Computed values

* orthorhombic Hg4SeS3 (Amm2, no. 38): HSE06 mixing energy relative to HgS and HgSe in the P42/mnm structure 5.722 meV atom⁻¹